Calculated properties

With B3LYP-D4/C-PCM, we obtain for the second intermediate in the aqueous cleavage of the Si-O bond of Si(OPO(OH)2)(OSiH3)2-OSiH3 (a cluster model of SiO2) by HF2⁻ (3 further explicit waters, etchant at 1 mol/L, associative path; at this point: adduct) an internuclear distance of the scissile Si–O bond to the leaving group of 1.944 Å, a Si–F bond distance (new bond) of 1.680 Å and an angle between the newly formed bond and the leaving-group bond of 177 °.
With B3LYP-D4/C-PCM, we obtain for the first intermediate in the aqueous cleavage of the Si-O bond of SiF2-O in the ring SiF2O(SiH2O)2 (a cluster model of strained SiO2) by F⁻ (3 further explicit waters, etchant at 1 mol/L, associative path; at this point: adduct) an internuclear distance of the scissile Si–O bond to the leaving group of 1.683 Å.
With ωB97X-D3(BJ), we obtain for the gas-phase reaction Si(CH3)3(OCH3) + SiH(NH2)3 → SiH(CH3)3 + Si(NH2)3(OCH3) (second reactant: a molecular model of a hydride on nitride; surface modeled: silicon nitride) a Si–O interatomic distance for the bond that reacts in the first reactant of 1.66 Å, a Si–O Mayer bond order in the first reactant (reacting bond) of 1.12, a Hirshfeld atomic charge on silicon in reactant 1 of 0.43 e, a r(Si-H) for the reacting bond of reactant 2 of 1.49 Å, a Mayer bond order of the reacting Si-H bond in the second reactant of 0.95 and a silicon partial charge in reactant 2 (Hirshfeld scheme) of 0.42 e.
Calculations on the second transition state in the aqueous cleavage of the Si-O bond of Si(OH)3-OTi(OH)3 (a cluster model of a silicate of Ti) by HF (3 further explicit waters, etchant at 1 mol/L, associative path; at this point: H transfer) with B3LYP-D4/C-PCM yield an internuclear distance of the scissile Si–O bond to the leaving group of 1.831 Å and an unsigned wavenumber of the imaginary mode of 705 cm^-1.
Calculations on the first saddle point on the reaction path for Si–O bond rupture by HF in water-solvated Si(OSiH3)(OH)2-OSiH3 (cluster model for SiO2) (3 further explicit waters, etchant at 1 mol/L, associative path; at this point: Si-F forms and 2 H transfers) with B3LYP-D4/C-PCM yield an internuclear distance of the scissile Si–O bond to the leaving group of 1.646 Å, an unsigned wavenumber of the imaginary mode of 166 cm^-1, a Si···F distance for the bond being formed of 2.110 Å and a ∠(incoming group···central atom–leaving group) of 83 °.
With B3LYP-D4/C-PCM, we obtain for the third transition state in the aqueous cleavage of the Si-O bond of Si(OH)2-O in the ring Si(OH)2O(SiH2O) (a cluster model of strained SiO2) by water (3 further explicit waters, in pure water, associative path; at this point: Si-O breaks) an internuclear distance of the scissile Si–O bond to the leaving group of 2.259 Å and an unsigned wavenumber of the imaginary mode of 184 cm^-1.
With B3LYP-D4/C-PCM, we obtain for the third transition state in the aqueous cleavage of the Si-O bond of SiF3-OB(OH)3⁻ (a cluster model of borosilicate glass) by H3PO4 (3 further explicit waters, etchant at 1 mol/L, associative path; at this point: Si-O forms) an internuclear distance of the scissile Si–O bond to the leaving group of 1.786 Å, an unsigned wavenumber of the imaginary mode of 76 cm^-1, a Si···O distance for the bond being formed of 3.123 Å and a ∠(incoming group···central atom–leaving group) of 81 °.
With B3LYP-D4/C-PCM, we obtain for the transition state in the aqueous cleavage of the Si-O bond of Si(CH3)3-OH (a cluster model of a low-k organosilicate) by HF (3 further explicit waters, etchant at 1 mol/L, direct path with no adduct; at this point: Si-F forms and Si-O breaks) an internuclear distance of the scissile Si–O bond to the leaving group of 1.810 Å, an unsigned wavenumber of the imaginary mode of 49 cm^-1, a Si···F distance for the bond being formed of 2.988 Å and a ∠(incoming group···central atom–leaving group) of 177 °.
With B3LYP-D4/C-PCM, we obtain for the second transition state in the aqueous cleavage of the Si-O bond of Si(OH)2-O in the ring Si(OH)2O(Si(OH)2O)2 (a cluster model of strained SiO2) by water (3 further explicit waters, in pure water, associative path; at this point: Si-O breaks and H transfer) an internuclear distance of the scissile Si–O bond to the leaving group of 1.902 Å and an unsigned wavenumber of the imaginary mode of 341 cm^-1.
With B3LYP-D4/C-PCM, we obtain for the first intermediate in the aqueous cleavage of the Si-O bond of Si(OSiH3)2F-OSiH3 (a cluster model of SiO2) by water (helped by H2SO4) (3 further explicit waters, etchant at 1 mol/L, its parts already together, associative path; at this point: adduct) an internuclear distance of the scissile Si–O bond to the leaving group of 1.642 Å.
Calculations on the first intermediate in the aqueous cleavage of the Si-O bond of Si(OH)3-OGe(OH)3 (a cluster model of SiGe's oxide) by water (3 further explicit waters, in pure water, associative path; at this point: adduct) with B3LYP-D4/C-PCM yield an internuclear distance of the scissile Si–O bond to the leaving group of 1.651 Å.
With B3LYP-D4/C-PCM, we obtain for the second transition state in the aqueous cleavage of the Si-O bond of Si(OSiH3)(CH3)2-OSiH3 (a cluster model of a low-k organosilicate) by HF2⁻ (3 further explicit waters, etchant at 1 mol/L, associative path; at this point: Si-O breaks and H transfer) an internuclear distance of the scissile Si–O bond to the leaving group of 2.046 Å and an unsigned wavenumber of the imaginary mode of 162 cm^-1.
Calculations on the first transition state in the aqueous cleavage of the Si-O bond of C6H18O3Si3 (SMILES C[Si]1(C)O[Si](C)(C)[O:2][Si:1](C)(C)O1, between its mapped atoms) by OH⁻ (3 further explicit waters, etchant at 1 mol/L, associative path; at this point: Si-O forms) with B3LYP-D4/C-PCM yield an internuclear distance of the scissile Si–O bond to the leaving group of 1.666 Å, an unsigned wavenumber of the imaginary mode of 119 cm^-1, a Si···O distance for the bond being formed of 2.422 Å and a ∠(incoming group···central atom–leaving group) of 77 °.
Calculations on the first intermediate in the aqueous cleavage of the Si-O bond of Si(OH)3-OZr(OH)3 (a cluster model of a silicate of Zr) by OH⁻ (3 further explicit waters, etchant at 1 mol/L, associative path; at this point: adduct) with B3LYP-D4/C-PCM yield an internuclear distance of the scissile Si–O bond to the leaving group of 1.714 Å.
Calculations on the first transition state in the aqueous cleavage of the Si-O bond of Si(CH3)2(OH)-OSi(OH)3 (a cluster model of a low-k organosilicate) by acid hydrolysis with H3O⁺ (3 further explicit waters, etchant at 1 mol/L, associative path; at this point: Si-O forms and H transfer) with B3LYP-D4/C-PCM yield an internuclear distance of the scissile Si–O bond to the leaving group of 1.822 Å, an unsigned wavenumber of the imaginary mode of 436 cm^-1, a Si···O distance for the bond being formed of 2.251 Å and a ∠(incoming group···central atom–leaving group) of 170 °.
With B3LYP-D4/C-PCM, we obtain for the first intermediate in the aqueous cleavage of the Si-O bond of Si(OH)3-OGa(OH)2(H2O) (a cluster model of a silicate of Ga) by water (helped by H3PO4) (3 further explicit waters, etchant at 1 mol/L, associative path; at this point: adduct) an internuclear distance of the scissile Si–O bond to the leaving group of 1.650 Å.
With B3LYP-D4/C-PCM, we obtain for the second transition state in the aqueous cleavage of the Si-O bond of Si(OH)3-OH by F⁻ with NH4⁺ (3 further explicit waters, etchant at 1 mol/L, its parts already together, associative path; at this point: Si-O breaks and H transfer) an internuclear distance of the scissile Si–O bond to the leaving group of 2.414 Å and an unsigned wavenumber of the imaginary mode of 34 cm^-1.
With B3LYP-D4/C-PCM, we obtain for the first intermediate in the aqueous cleavage of the Si-O bond of SiF3-OSi(OH)3 (a cluster model of SiO2) by H3PO4 with H3O⁺ (3 further explicit waters, etchant at 1 mol/L, its parts already together, associative path; at this point: adduct) an internuclear distance of the scissile Si–O bond to the leaving group of 1.636 Å.
Calculations on the gas-phase reaction Si(CH3)3(OCH3) + SiH3NHSiH3 → Si(CH3)3(N(SiH3)2) + CH3OH (second reactant: a molecular model of an imide bridge; surface modeled: silicon nitride) with ωB97X-D3(BJ) yield a Si–O interatomic distance for the bond that reacts in the first reactant of 1.66 Å, a Si–O Mayer bond order in the first reactant (reacting bond) of 1.12, a Hirshfeld atomic charge on silicon in reactant 1 of 0.43 e, a r(H-N) for the reacting bond of reactant 2 of 1.01 Å and a Mayer bond order of the reacting H-N bond in the second reactant of 0.91.
With B3LYP-D4/C-PCM, we obtain for the 1st intermediate of aq. Si-O cleavage by HF (Si(OH)3-OSi(OH)3, cluster model for SiO2) (3 further explicit waters, etchant at 1 mol/L, associative path; at this point: adduct) an internuclear distance of the scissile Si–O bond to the leaving group of 1.724 Å, a Si–F bond distance (new bond) of 1.740 Å and an angle between the newly formed bond and the leaving-group bond of 178 °.
Calculations on the second intermediate in the aqueous cleavage of the Si-O bond of Si(OH)3-OGa(OH)2(H2O) (a cluster model of a silicate of Ga) by water (helped by H3PO4) (3 further explicit waters, etchant at 1 mol/L, associative path; at this point: adduct) with B3LYP-D4/C-PCM yield an internuclear distance of the scissile Si–O bond to the leaving group of 1.728 Å.
With B3LYP-D4/C-PCM, we obtain for the fourth transition state in the aqueous cleavage of the Si-O bond of Si(OSiH3)(OH)2-OSiH3 (a cluster model of SiO2) by water (helped by acetic acid) (3 further explicit waters, etchant at 1 mol/L, associative path; at this point: Si-O breaks) an internuclear distance of the scissile Si–O bond to the leaving group of 2.298 Å and an unsigned wavenumber of the imaginary mode of 140 cm^-1.
With B3LYP-D4/C-PCM, we obtain for the first transition state in the aqueous cleavage of the Si-O bond of Si(OSiH3)(OH)2-OSiH3 (a cluster model of SiO2) by HF with HCl (3 further explicit waters, etchant at 1 mol/L, its parts already together, associative path; at this point: Si-F forms and 3 H transfers) an internuclear distance of the scissile Si–O bond to the leaving group of 1.614 Å, an unsigned wavenumber of the imaginary mode of 256 cm^-1, a Si···F distance for the bond being formed of 2.288 Å and a ∠(incoming group···central atom–leaving group) of 82 °.
With ωB97X-D3(BJ), we obtain for the pre-reaction complex of the gas-phase reaction SiCl3(CH2CH2CH3) + HOSiH2OSiH2OH → SiCl2(CH2CH2CH3)(OSiH2OSiH2OH) + HCl (singlet; path: proton relay through the neighboring OH; second reactant: a molecular model of a pair of neighbouring silanols; surface modeled: silica) a d(Si–O) for the bond formed by the reaction of 3.57 Å, a MBO of the Si–O bond that forms in the reaction of 0.00, a d(H–Cl) for the bond formed by the reaction of 2.63 Å, a MBO of the H–Cl bond that forms in the reaction of 0.04, a d(H–O) for the bond formed by the reaction of 2.36 Å and a MBO of the H–O bond that forms in the reaction of 0.03.